Simulation summary

| Formula | Symmetry | Theory | Modulus of rigidity (G) [GPa] | Elastic modulus (E) [GPa] |
|---|---|---|---|---|
| (NH$_{4}$)$_{3}$Ta$_{3}$Cl$_{10}$ | R-3m, no. 166 | DFT-r2SCAN | 3 | 8 |